## monoclinic Ba<sub>6</sub>Sb<sub>2</sub>AsTe (space group #14)
r²SCAN+rVV10 results
As 4s electron count per atom (filled states): 1.8
centre of gravity of the occupied As 4s states with respect to the Fermi energy: -9.91 eV
As 4p electron count per atom (filled states): 5.0
centre of gravity of the occupied As 4p states with respect to the Fermi energy: -2.02 eV
Te 5s electron count per atom (filled states): 1.9
centre of gravity of the occupied Te 5s states with respect to the Fermi energy: -11.50 eV

## orthorhombic Tl<sub>2</sub>TaRb<sub>5</sub>As<sub>4</sub> (space group #62)
r²SCAN+rVV10 results
As 4s electron count per atom (filled states): 1.7
occupied As 4s band center relative to the valence band maximum: -9.46 eV
As 4p electron count per atom (filled states): 4.1
occupied As 4p band center relative to the valence band maximum: -1.27 eV